Calculated properties

We ran PET-MAD-S 1.6 (machine-learned potential) on TlAlAs2 (P4/mmm) (at 4.5 GPa) and found that its minimum optical phonon frequency ω_min at the Γ point (imaginary modes negative) is 44.29 cm^-1.

When Pt2PdCoSi4 (Pm, no. 6) is calculated with PET-OMat-S (machine-learned potential), the minimum optical phonon frequency ω_min at the Γ point (imaginary modes negative) is 71.46 cm^-1.